ruthenium (0001) bearing a complete H adlayer in the fcc positions, Sn atom (in C6H18N3Sn; bonded to 3 N, and to Ru of the surface) of reacted Sn(NMe2)4 (split into C6H18N3Sn (on Ru) and C2H7N (with H from the slab, with no bond to the surface)), coverage 0.99 per nm² by r2SCAN+rVV10 (remark: other products may be lower) → shortest bond length Sn-N 2.05 Å, longest bond length Sn-N 2.27 Å, bond length Sn-Ru (to the surface) 2.73 Å, height above the adsorbate-free surface's top heavy atom 2.8 Å
TiN(111) slab capped by a complete O plane in place of the next N plane, with one O–H bond per three capping O atoms, Sn atom (in C6H20N3Sn, which has no bond to the surface; bonded to 3 N) of reacted Sn(NMe2)4 (split into C6H20N3Sn (with H2 from the slab, with no bond to the surface) and C2H7N (with H from the slab, with no bond to the surface)), coverage 1.08 per nm² by r2SCAN+rVV10 (remark: an idealized termination; other products may be lower) → shortest bond length Sn-N 2.08 Å, longest bond length Sn-N 2.47 Å, height above the adsorbate-free surface's top heavy atom 2.8 Å